According to r²SCAN+rVV10, a parallel bilayer of Sb2Te3 with its upper layer shifted 5/6 of the cell's long diagonal from AbCaB BcAbC stacking (sites lettered from the bottom, anions in capitals, AbCaB CaBcA is at 1/3) (remark: not checked against measurements) has an energy relative to AbCaB CaBcA stacking of 92.96 meV per unit cell and an interlayer distance between facing atomic planes of 3.628 Å.